Crystal, Space group, Method, Effective mass of electrons [m_e]
trigonal CaSn2Se3, P-3m1, DFT-PBEsol, 0.15